| crystal | symmetry | system | functional | remark | theoretical band gap [eV] |
|---|---|---|---|---|---|
| Pb2LiCuS2F2 | P-4m2 | -3.6% biaxial strain in the (001) plane | rSCAN | - | 1.25 |
| Na2CoS2 | Ibam | - | HISS | doubtful: it relaxed to a cell whose proportions differ from the given one's by over 8% | 2.98 |
| Cd3ZnS3Se | Amm2 | - | TASK | - | 2.33 |
| Ga7AlTe3Se5 | P3m1, no. 156 | +1.5% biaxial strain in the (0001) plane | HSE06+D3(BJ) | - | 1.02 |
| YLuN2 | P-3m1, no. 164 | at 4 GPa | DFT-HSE06 | - | 0.93 |
| Cl | Pbca, no. 61 | - | optB86b-vdW | - | 2.47 |
| Rb5RhTeO2 | P4/mmm | on the lattice of Rb5RhSeO2 | DD-r2SCANH | - | 3.47 |
| ZrTeSe4 | C2/m, no. 12 | - | HSE06+D3 | - | 1.04 |
| MgCu2SiSSe3 | P1 | P1 order with 50% unlike pairs | evGW0@r2SCAN | - | 1.78 |
| ordered Sn0.5Ge0.5Se | Pm, no. 6 | - | HSE06@PBE | - | 1.05 |
| Y3Pd4As4 | Immm, no. 71 | on the lattice of Y3Co4As4 | DFT-PBEsol | - | 0.00 |
| CsRb2ReO4 | I-4, no. 82 | - | mBJ | - | 2.79 |